- TaRh6Sn (P4/mmm): r²SCAN interband ε2 at 0.5 eV 59, interband ε2 at 0.75 eV 47, interband ε2 at 1 eV 51, interband ε2 at 1.25 eV 46, interband ε2 at 1.5 eV 42, interband ε2 at 2 eV 32
- MgAu2 (Cmcm): r²SCAN interband ε2 at 3 eV 6.6, interband ε2 at 5 eV 4.3
- SnMoO4 (I41md): r²SCAN interband ε2 at 3 eV 0.63, interband ε2 at 5 eV 3.9
- LaSbTe (Pnma): r2SCAN+rVV10 interband ε2 at 3 eV 11, interband ε2 at 5 eV 11
- Cu3Si (tricopper silicide) (Pmm2): r²SCAN interband ε2 at 0.5 eV 18, interband ε2 at 0.75 eV 22, interband ε2 at 1 eV 22, interband ε2 at 1.25 eV 29, interband ε2 at 1.5 eV 32, interband ε2 at 2 eV 16
- Ti3Ru4Al (R-3m): r²SCAN interband ε2 at 3 eV 29, interband ε2 at 5 eV 13
- Hf3Zr7Ga3Sb3 (P-62m): r²SCAN interband ε2 at 0.5 eV 43, interband ε2 at 0.75 eV 35, interband ε2 at 1 eV 26, interband ε2 at 1.25 eV 26, interband ε2 at 1.5 eV 25, interband ε2 at 2 eV 21
- CeFeSiN (P4/nmm): r²SCAN interband ε2 at 3 eV 9.0, interband ε2 at 5 eV 6.9
- YSc2Ni (Immm): r²SCAN interband ε2 at 0.5 eV 49, interband ε2 at 0.75 eV 39, interband ε2 at 1 eV 23, interband ε2 at 1.25 eV 18, interband ε2 at 1.5 eV 16, interband ε2 at 2 eV 12
- Zintl phase sodium thallide: r²SCAN interband ε2 at 0.5 eV 36, interband ε2 at 0.75 eV 28, interband ε2 at 1 eV 24, interband ε2 at 1.25 eV 30, interband ε2 at 1.5 eV 36, interband ε2 at 2 eV 23
- tetragonal pentatantalum trisilicide: r²SCAN interband ε2 at 3 eV 14, interband ε2 at 5 eV 12
- Ca3Pd2As4 (C2/m): r²SCAN interband ε2 at 0.5 eV 13, interband ε2 at 0.75 eV 20, interband ε2 at 1 eV 22, interband ε2 at 1.25 eV 13, interband ε2 at 1.5 eV 11, interband ε2 at 2 eV 14
- Ba2Pd3Ga2 (C2/m): r²SCAN interband ε2 at 0.5 eV 41, interband ε2 at 0.75 eV 43, interband ε2 at 1 eV 33, interband ε2 at 1.25 eV 24, interband ε2 at 1.5 eV 18, interband ε2 at 2 eV 10
- Ca3Al5 (P63/mmc): r²SCAN interband ε2 at 3 eV 12, interband ε2 at 5 eV 4.0
- Mg2Pd5 (C2/c): r²SCAN interband ε2 at 3 eV 10, interband ε2 at 5 eV 5.2
- Zn7Al3 (C2/m): r²SCAN interband ε2 at 0.5 eV 96, interband ε2 at 0.75 eV 25, interband ε2 at 1 eV 11, interband ε2 at 1.25 eV 5.9, interband ε2 at 1.5 eV 4.1, interband ε2 at 2 eV 7.0